Computed values

According to GGA-PBEsol, GdTi2Ir2 (I4/mmm) has a ρ of 11.21 g/cm³, a mean NN distance of 2.662 Å, a length of lattice vector a of 4.206 Å, a lattice parameter c of 10.67 Å and an average nearest-neighbor distance around Gd (CN = 16) of 3.318 Å.

Experimentally, SrGeO3 (triclinic, P-1) has a density of 4.47 g/cm³ (direct density measurement). At the HSE level, SrGeO3 (Pm-3m) shows a ρ of 6.319 g/cm³, a mean NN distance of 2.056 Å, a length of lattice vector a of 3.797 Å and an average nearest-neighbor distance around Sr (CN = 12) of 2.685 Å.

At the GGA-PBEsol level, U2CuAuSn2 (P-6m2) (m/n superlattice, m = 1, n = 1) shows a ρ of 13.40 g/cm³, a mean NN distance of 2.760 Å, a length of lattice vector a of 4.916 Å, a lattice parameter c of 5.766 Å, an average nearest-neighbor distance around Cu (CN = 11) of 3.001 Å and an average nearest-neighbor distance around Au (CN = 11) of 3.070 Å.

At the r²SCAN level, Ca4Pt4ZnCd (Pmmn) (m/n superlattice, m = 2, n = 2) shows a ρ of 8.611 g/cm³, a mean NN distance of 2.766 Å, a length of lattice vector a of 5.762 Å, a lattice parameter b of 8.630 Å, a lattice parameter c of 8.676 Å and an average nearest-neighbor distance around Zn (CN = 4) of 2.579 Å.